Calculated properties

Calculations on the (11-20) surface plane of SnGe₄S₃Te₂ [R3m, #160] (film thickness 6.0 Å) with DFT-PBEsol yield a surface energy γ of 0.39 J/m^2.